{"formula": "WSnS4", "sg": "P-3m1", "xc": "PBE+D3(BJ)", "elastic constant C11 [GPa]": 191.4, "elastic constant C12 [GPa]": 58.06, "elastic constant C13 [GPa]": 7.95, "elastic constant C33 [GPa]": 49.59, "elastic constant C44 [GPa]": -1.65}